CuPt2Zr [Pmmn, no. 59] | r2SCAN | nearest neighbours (Zr–Pt): 2.74 Å | nearest neighbours (Pt–Cu): 2.76 Å
AgPdBr5 [C2/c] | r2SCAN+rVV10 | nearest neighbours (Pd–Br): 2.46 Å | nearest neighbours (Ag–Br): 2.59 Å
Fe2Mn [I4/mmm, no. 139] | r2SCAN | nearest neighbours (Fe–Fe): 2.46 Å | nearest neighbours (Mn–Fe): 2.55 Å
Ac2CN3I [Cmmm, no. 65] | r2SCAN | nearest neighbours (C–N): 1.23 Å | nearest neighbours (Ac–N): 2.45 Å | nearest neighbours (Ac–I): 3.39 Å
C20H8CoN6S8 [P-1, no. 2] | r2SCAN+rVV10 | nearest neighbours (C–H): 1.08 Å | nearest neighbours (C–N): 1.16 Å | nearest neighbours (C–C): 1.38 Å | nearest neighbours (N–S): 1.61 Å | nearest neighbours (C–S): 1.72 Å | nearest neighbours (Co–S): 2.16 Å
Co3FeS4 [P-43m] | r2SCAN | nearest neighbours (Fe–S): 2.23 Å | nearest neighbours (Co–S): 2.26 Å
Cu8Zn2Ge [C2/m] | r2SCAN | nearest neighbours (Cu–Cu): 2.50 Å | nearest neighbours (Cu–Zn): 2.50 Å | nearest neighbours (Cu–Ge): 2.54 Å
AuPt3Ni2 [P4/mmm, no. 123] | r2SCAN | nearest neighbours (Ni–Pt): 2.58 Å | nearest neighbours (Au–Au): 2.76 Å